SevenNet-0+D3(BJ) (machine-learned potential) predicts that SnZnO2 in P4mm (remark: doubtful: it relaxed to a cell whose proportions differ from the given one's by over 8%) has a second-order elastic constant C11 of 82.09 GPa, a second-order elastic constant C12 of 61.21 GPa, a second-order elastic constant C13 of 8.38 GPa, a second-order elastic constant C33 of 34.28 GPa and a second-order elastic constant C44 of -3.62 GPa.

GGA-PBE gives PbHfSr2O6 in C2/m a ρ of 7.485 g/cm³, a ⟨d_NN⟩ of 2.180 Å, a lattice parameter along the a axis of 10.19 Å, a b lattice parameter of 5.913 Å, a cell parameter along the c axis of 5.929 Å and a cell angle beta (conventional cell) of 125.3 deg.

rVV10 predicts that B2NSb in P-6m2 has an enthalpy of formation of 1.59 eV per atom.

TPSS predicts that InAgLi4Si2 in R-3m (remark: doubtful: it includes the strain energy of another functional's geometry) has an enthalpy of formation of -0.11 eV per atom.

GGA-PBE gives Ga16Mn3Y4 in P4/mmm an enthalpy of formation of -0.42 eV per atom.

vdW-DF-cx gives AgCuBr2 in P-4m2 (remark: without LO-TO splitting) an ω_max(Γ) of 164 cm⁻¹.

r²SCAN predicts that ordered Cd0.5Hg0.5S in P-4m2 has a computed energy gap of 0.62 eV.

r²SCAN gives Ti3C2Sn MAX phase in P63/mmc a near-Fermi-level density of states (DOS, window half-width ≈ 0.4 eV) of 0.324 states/eV per atom.